formula & case & theory & remark & 31 component of the piezoelectric stress tensor e [C/m2] & 32 component of the piezoelectric stress tensor e [C/m2] & 15 component of the piezoelectric stress tensor e [C/m2] & 24 component of the piezoelectric stress tensor e [C/m2] \\
\hline
Pca2₁ Hf0.5Zr0.5O2 with La on 9.38% and V on 9.38% of the cation sites & stress-free, one quasi-random Hf13Zr13La3V3O64 cell, single domain, axis 1 the long one and 3 along the polarization as counted from fluorite & LDA & not checked against measurements & -3.34 & -2.55 & -0.40 & 0.99 \\
polar orthorhombic (Pca21) ZrO2 with Sc on 12.5% of the cation sites and compensating vacancies on 3.12% of the O sites & (111) film at 0% biaxial strain, one quasi-random Zr28Sc4O62 cell, single domain, axis 1 the long one and 3 along the polarization as counted from fluorite & r²SCAN+rVV10 & not checked against measurements; the polar phase is strongly distorted & 1.41 & -1.65 & 0.09 & 0.90 \\